crystal, symmetry, system, theory, remark, "vacancy–solute binding energy, positive for attraction [eV]"
Mo3Si, Pm-3n, "K diffusion via vacancies, on Mo's site, paired with a vacancy of Mo", r²SCAN, not checked against measurements, 2.37
Al3Ti, I4/mmm, "Mo diffusion via vacancies, starting from Mo on Al's site and a vacancy of Al, whose lowest pair has Mo moved to Ti's site", r²SCAN, "not checked against measurements; a lower, disordered structure isn't counted; the host rearranges differently round the pair and the lone vacancy", 0.85
TiSi, Pnma, "Ta diffusion via vacancies, on Ti's site, paired with a vacancy of Ti, axes b < c < a", optB86b-vdW on r2SCAN geometries, not checked against measurements, 0.11
MoP, P-6m2, "Ge diffusion via vacancies, on Mo's site, paired with a vacancy of Mo", RPBE on r2SCAN geometries, not checked against measurements; a structure wasn't relaxed in its final electronic state, 0.30
Nb2N, P-31m, "Cr diffusion via vacancies, on Nb's site, paired with a vacancy of Nb", RPBE on r2SCAN geometries, not checked against measurements, 0.27
Ti2N, P42/mnm, "Bi migration by the vacancy mechanism, on Ti's site, paired with a vacancy of Ti", PBEsol on r2SCAN geometries, not checked against measurements; the host rearranges differently round the pair and the lone vacancy, 2.80
Al3Ru2, I4/mmm, "Y diffusion via vacancies, on Ru's site, paired with a vacancy of Ru", r²SCAN, not checked against measurements, 1.14
Ta2C, P-3m1, "Zn diffusion via vacancies, on Ta's site, paired with a vacancy of Ta", r²SCAN, not checked against measurements, 0.79
TaC, Fm-3m, "Hf diffusion via vacancies, on Ta's site, paired with a vacancy of Ta", r²SCAN, not checked against measurements, -0.03
RhAl, Pm-3m, "Os migration by the vacancy mechanism, on Rh's site, paired with a vacancy of Rh", optB86b-vdW on r2SCAN geometries, not checked against measurements, -0.06
AlMo3, Pm-3n, "Ta diffusion via vacancies, on Mo's site, paired with a vacancy of Mo", r²SCAN, not checked against measurements, 0.17
TaN, P-6m2, "Ge migration by the vacancy mechanism, on N's site, paired with a vacancy of N", optB86b-vdW on r2SCAN geometries, not checked against measurements; may not be converged with the cell's size, 0.50